1. trigonal Ti$_{9}$Cd$_{3}$CN$_{2}$ in P-3m1: r²SCAN computed bandgap energy 0.0 eV
2. orthorhombic Lu$_{4}$CSeS in Imma: GGA-PBEsol mass density 9.225 g cm⁻³, average nearest-neighbour interatomic distance 2.481 angstrom, length of lattice vector a 7.362 angstrom, b 10.64 angstrom, c-axis lattice parameter 7.561 angstrom, mean first-shell distance ⟨R⟩ for the Lu site 2.585 angstrom
3. trigonal SrGaSiH in P3m1, +2.4% biaxial strain in the (10-10) plane, other dimensions held: GW (G0W0 from HSE06) computed smallest direct gap 1.780 eV
4. SrCa4MgSe6 in C2/m: SevenNet-0+D3(BJ) (machine-learned potential) lowest zone-centre optic mode frequency (negative when imaginary) 81.13 cm^-1
5. orthorhombic Zr$_{3}$Nb$_{2}$Pt in Cmmm: SevenNet-l3i5 (machine-learned potential) enthalpy of formation -0.3 eV per atom
6. AgZnCdTlS4 in Ama2: r²SCAN reciprocal of the direction-averaged inverse hole effective mass 0.264 m0, total energy with respect to the I-4-ordered phase 12.99 meV per atom
7. orthorhombic NiCu$_{2}$Al$_{4}$ in Cmmm: HSEsol DOS within ~0.2 eV of E$_{F}$ 0.155 states/eV per atom, Hill-averaged Poisson ratio 0.225, longitudinal acoustic velocity (polycrystalline average) 6.987 km s⁻¹, S-wave velocity of the polycrystalline material 4.162 km s⁻¹, Debye temperature from elastic constants 575.8 K
8. BaSr2S3 in C2/c: PBEsol+SOC enthalpy of formation -2.2 eV per atom
9. rhombohedral Hf$_{3}$VC$_{3}$N in R3m: PET-MAD-S 1.6 (machine-learned potential) shear modulus (VRH average) 172.3 GPa, aggregate Young's modulus Y (VRH) 413.5 GPa, Hill-averaged Poisson ratio 0.200, longitudinal acoustic velocity (polycrystalline average) 6.290 km s⁻¹, S-wave velocity of the polycrystalline material 3.854 km s⁻¹, Debye temperature from elastic constants 563.0 K
10. orthorhombic YPd in Cmcm: GGA-PBEsol average volume per atom 22 Å³ per atom
11. K₂RuCl₆ in P3̄m1: GGA-PBEsol DOS within ~0.2 eV of E$_{F}$ 0.550 states/eV per atom, spin polarization around the Fermi energy -99.36 %
12. Hf4Fe3Co in P4/mmm: MACE-MPA-0 (machine-learned potential) average volume per atom 15 Å³ per atom